Calculated properties

Within r²SCAN, a (101)-oriented surface of tetragonal Rh₅Pt₂ in I4/mmm, #139 (film thickness 8.0 Å) is found to have a work function of 4.84 eV.